Calculated properties

formula & space group & case & theory & remark & result \\
\hline
[Rh(C$_{2}$O$_{4}$)(H$_{2}$O)$_{4}$]⁺(aq) & - & octahedral, singlet, ligand bound by 2 carboxyl O; ligand, in any protonation state: oxalate & ωB97M-V/SMD//B3LYP-D4 with no outer waters & - & IAO partial charge of Rh 1.39 e; q$_{IAO}$(ox) -1.27 e; mean q$_{IAO}$ per H₂O ligand 0.22 e; IAO charge on the most positive H 0.452 e \\
non-crystalline HfSiO$_{4}$ & - & reaction Si-O + NH3 → Si-NH2 + H-O of one molecule with one Si-O bond, site selected as typical, Si–O distance 1.62 Å, first shell of 4 O for the attacked Si and 2 Si for the leaving O, Si–O–Si = 133° & r²SCAN+rVV10 & a learned potential made the glass; other bonds change too & zero-point energy correction to the pre-reaction complex energy (relative to the free gas and the empty glass) 0.13 eV \\
bare ($\bar{1}$11) surface of monoclinic HfO$_{2}$ & - & surface O atom (bonded to 3 Hf, and to Mg of the adsorbate; 0.6 Å below the adsorbate-free surface's top heavy atom; one of 2 alike) beside intact adsorbed MgCp2, adsorbed at an areal density of 0.76/nm² & r²SCAN+rVV10 & partly dissociated, with a bond stretched by over 18% & minimum O–Hf bond length 2.14 Å; longest O-Hf bond distance 2.34 Å; oxygen–magnesium bond distance to the adsorbate 2.13 Å \\
elementary step PFO* + * → PO* + F* on Pt(111) & - & - & r²SCAN+rVV10//rev-vdW-DF2 & the same calculation in rev-vdW-DF2 missed its lab check & activation barrier relative to the adsorbed reactant 1.24 eV \\
SrZrO$_{3}$ perovskite (1 Zn_Zr + 1 O vacancy per 8 f.u.) & - & minimum-energy configuration among those examined, symmetry P1, at zero applied stress & r²SCAN+rVV10 & not checked against measurements & average Sr bond length 2.667 Å; minimum Sr bond distance d$_{min}$ 2.488 Å; effective coordination number (ECoN) of Sr 7.5; maximum strontium offset with respect to its site in the ideal structure 0.25 Å; average Zr bond length 2.084 Å; minimum Zr bond distance d$_{min}$ 1.898 Å \\
Ga vacancy decorated with H near the interface of a Si$_{3}$N$_{4}$ overlayer on the polar faces of Al$_{0.25}$Ga$_{0.75}$N & - & cation-polar (0001) Al$_{0.25}$Ga$_{0.75}$N/Si$_{3}$N$_{4}$ interface #1, site 3.2 Å into Al$_{0.25}$Ga$_{0.75}$N & HISS & one site in one model; the defect moves or rebonds away from this site; includes a wider rearrangement of the stack; the same calculation in HSE06 missed its lab check & trap energy E$_{T}$ − E$_{V}$ for the +4/0 transition, with respect to the Al$_{0.25}$Ga$_{0.75}$N valence band 1.00 eV \\
zinc selenide (ZnSe) & - & $\mathrm{Rh_{Zn}}$ center & DD-RSH-CAM & - & d$_{min}$(Rh–Se), q = +1 2.41 Å; rhodium displacement from the lattice site in the +1 charge state 0.02 Å; d$_{min}$(Rh–Se), q = 0 2.48 Å; rhodium displacement from the lattice site in the 0 charge state 0.04 Å; d$_{min}$(Rh–Se), q = -1 2.47 Å; rhodium displacement from the lattice site in the -1 charge state 0.30 Å \\
reaction Mo((CH3)3CN)2* → Mo(CH3C(CH2)(CH3)N)((CH3)3CN)* + H* on Mo/Si-terminated tetragonal MoSi2(110) & - & - & rev-vdW-DF2 & - & r(C···H) of the scissile bond in the transition structure 1.68 Å; imaginary frequency of the transition state (magnitude, rigid slab) 954 cm⁻¹; Bader charge on the adsorbate in the transition state (net) -1.75 e; ZPE difference between transition state and initial state -0.18 eV \\
HCOOH(a) → COOH(a) + H(a) on Ru(0001) precovered with 1.3 2,3-dimethylbutadiene/nm² & - & 1.59 nm² cell, dmbd: 2,3-dimethylbutadiene & r²SCAN+rVV10//rev-vdW-DF2 & the same calculation in rev-vdW-DF2 missed its lab check on clean surfaces' barriers; any barrier to entering the layer is left out & transition-state energy referenced to the vapor-phase reactant -0.86 eV \\
baddeleyite (ZrO$_{2}$) & - & $\mathrm{Ga_{Zr}}$-$\mathrm{Si_{Zr}}$ associate, spin-1/2 center with charge 0 and roughly C1 symmetry & DD-PBE0 on HSE06 geometries & a lower, rearranged state exists & total net spin on gallium atoms 0.00 electrons; total net spin on oxygen atoms 1.02 electrons; total net spin on silicon atoms -0.01 electrons; total net spin on zirconium atoms -0.02 electrons \\
Os & #194 & Fe diffusion via vacancies, substituting for Os, as a complex with a vacant Os site & r2SCAN & not checked against measurements & migration barrier within the (001) plane 2.93 eV; upper bound on the migration barrier for three-dimensional diffusion 3.02 eV; E$_{saddle}$,max (solute hops) − E$_{min}$ (solute–vacancy pair) 1.37 eV; impurity–vacancy binding energy (positive if attractive) 0.16 eV \\
hydroxylated α-Al2O3(1-102), with 4.1 terminal OH and 4.1 bridging OH per nm² & - & F atom (bonded to Al of the surface; accepting 2 H bonds from O) of reacted HF (split into F (on Al) and H (on O)), coverage 0.82 per nm² & r²SCAN on r²SCAN+rVV10 geometries & other products may be lower & Q$_{Bader}$ of F (ground state) -0.86 e; F Bader charge (core-hole state, incl. hole charge) -0.03 e; gain in QTAIM electron population of the adsorbate due to the core hole (exaggerates the charge transfer) 0.16 \\
conversion of Al(CH3CH(CH2)CH3)2* and RuCl4* into Al(CH3CH(CH2)CH3)2Cl* and RuCl3* on aluminum/ruthenium-terminated RuAl(110) & - & - & r²SCAN+rVV10//rev-vdW-DF2 & this method puts whole depositions too far uphill; the slab's lower magnetic state isn't used & Δ$_{r}$E for separately adsorbed species 0.17 eV \\
alpha-TeO$_{2}$ & - & $\mathrm{Mn_{Te}}$ center & DD-RSH-CAM & a charge may not be stable; this method missed its lab check & highest stable charge state 3 e \\
amorphous In-Ga-Zn oxide (In:Ga:Zn = 3:2:1) & - & O atom (bonded to 1 In, 2 Ga and 1 Zn; 3.51 Å from the defect) at interstitial H (charge -1; as H on metal; nearest metals In at 1.8 Å, Ga at 2.5 Å, Zn at 2.7 Å, In at 3.0 Å and Ga at 3.1 Å) & r2SCAN & not checked against measurements; a learned potential made the glass; usually not the lowest form at this charge; without the cell's charged background, about 0.2 eV higher per unit of positive charge; with the core hole its sign may differ & O 1s binding energy shift in the initial-state approximation, relative to the O mean in the pristine film 0.53 eV; initial-state contribution to the O 1s binding energy shift, referenced to the same atom with no defect present -0.39 eV \\
aluminum nitride (AlN) & - & $\mathrm{Ir_{Al}}$ center, total magnetization (μB): 0 for q = +2, 1 for q = +1 & r2SCAN & such values missed their lab check & emission linewidth at 0 K for electron capture by the +2 charge state 0.51 eV \\
amorphous Ga-Zn oxide (Ga:Zn = 1:1) & - & O atom (neighbours Ga at 1.80 Å (which has 4 O), Zn at 1.95 Å (4 O), Zn at 1.98 Å (4 O); 3.4 Å from the defect) at an O vacancy (charge 0; the missing O was bonded to 2 Ga and 1 Zn; nearest metals Ga at 1.5 Å, Ga at 1.7 Å, Zn at 2.5 Å, Ga at 3.5 Å and Ga at 3.8 Å) & LAK on r²SCAN geometries & such values missed their lab check; a learned potential made the glass & nuclear quadrupole coupling constant C_Q of ¹⁷O -5.09 MHz; quadrupolar asymmetry 0.57 \\
Cu & Fm-3m & Mn-Si pair (Mn on Cu's site and Si on Cu's site), 108-site supercell, 4.40 Å apart, on lattice sites 4.37 Å apart, sharing 2 host neighbours & PBEsol on rescaled r²SCAN geometries & the same calculation in r2SCAN missed its lab check on indium's pairs in Cu and Ag & binding energy E$_{b}$ (positive values indicate an attractive interaction) 0.012 eV \\
diamond (C) & - & $\mathrm{Hg_{C}}$ center, charge -2, atom: C with 3 C at 1.48 Å and 1 Hg at 1.94 Å, 1.9 Å from the defect & HSE06 ΔSCF on r²SCAN geometries & such values missed their lab check; one k-point can split like atoms by about 0.3 eV & C 1s core-level binding energy shift from the defect-free crystal -4.27 eV \\
intermetallic Ni$_{2}$Al$_{3}$ & #164 & Bi diffusion via vacancies, substituting for Al, as a complex with a vacant Al site & RPBE on r²SCAN geometries & the same calculation in r2SCAN missed its lab check; an upper bound & activation energy for diffusion with a frozen-in vacancy concentration 0.56 eV \\
Sn-doped cubic BN (F-43m) with 1.56% of the B sites substituted (1.3×10²¹ cm⁻³) & - & without spin-orbit coupling, periodic arrangement of neutral dopant atoms, undoped bulk r2SCAN cell dimensions & TASK on r²SCAN geometries & not checked against measurements & Fermi energy E$_{F}$ above the conduction-band minimum (CBM) 0.481 eV \\
single N-for-O substitution in an amorphous oxide with cation composition In:Ga:Zn = 3:1:1 & - & where the host O had one 1.92 Å bond to Zn and two bonds to In of 2.06 and 2.08 Å & r2SCAN & a learned potential made the glass; not checked against measurements, and a related check on crystals missed; a single hole may be bound too weakly; one site in one model; includes a lasting rearrangement of the glass & effective Hubbard correlation energy U of the defect -0.14 eV \\
third transition state in the aqueous cleavage of the Si-O bond of Si(CH2Cl)(CH3)2-OSiH3 (a cluster model of a silylated oxide or low-k film) by water & - & 3 further explicit waters, in pure water, associative path; at this point: Si-O breaks and 2 H transfers & B3LYP-D4/C-PCM & - & interatomic distance r(Si-O) for the bond to the departing group 2.081 Å; imaginary-mode frequency ν$_{i}$ (magnitude) 737 cm⁻¹ \\
amorphous SiO$_{2}$ surface with 4.1 fluorine atoms per square nanometer & - & etch step (*O)SiF3 + HF(g) + H2O(g) → *OH + H2O(g) + SiF4(g) (HF breaking the last Si-O back bond, with H2O as the proton's relay; once the site has reacted with 1 HF), at the silicon atom originally bound to fluorine at 1.56, 1.57 and 1.57 Å and to oxygen at 1.61 Å, with the 1.61 Å bond being cleaved, 1.45 nm² slab model & r²SCAN+rVV10 & one edge is a state of the slab's back; one patch of a glass that a learned potential made; one site of one small amorphous model; the surface is metastable, as it has a lower form & highest occupied level of the slab relative to the vacuum level before reaction -8.87 eV; pre-reaction lowest unoccupied energy level of the slab with respect to vacuum -2.41 eV; highest occupied eigenvalue of the reacted slab, referenced to the vacuum level, with no gas-phase products present -8.32 eV; vacuum-referenced energy of the slab's lowest unoccupied state after reaction and desorption of any volatile product -1.90 eV \\